We ran r²SCAN+rVV10 on hexagonal rhodium titanium telluride RhTi3Te5 in P63mc and found that its net magnetic moment μ is 0.00 μB per atom.
We ran DFT-r2SCAN on trigonal Ti4C2Bi2O in P-3m1 and found that its density is 7.69 g/cm^3, its ΔE vs. competing phases is 47 meV atom⁻¹, its cohesive energy is 5.73 eV atom⁻¹ and its DOS(EF) is 0.42 per eV per atom.